## amorphous SiO2 slab bearing 4.1 OH per square nanometer of surface, band of the rock of CH3 bonded to C (mixed with the rock of CH3 bonded to N; one mode per cell) at the reacting site after the step (O)2Hf(NEtMe)2* + H2O → (O)2Hf(NEtMe)(OH)* + HNEtMe (earlier: Hf(NEtMe)4 binds at O-H and loses NEtMe as HNEtMe, then the grafted group loses NEtMe as HNEtMe to another O-H), 1.5 nm² cell
DFT-PBEsol results
remark: not checked against measurements; one small patch, and a learned potential made the glass; the product may have lower forms; rough, from few k-points
IR intensity per cell summed over both in-plane directions: 0.4 km/mol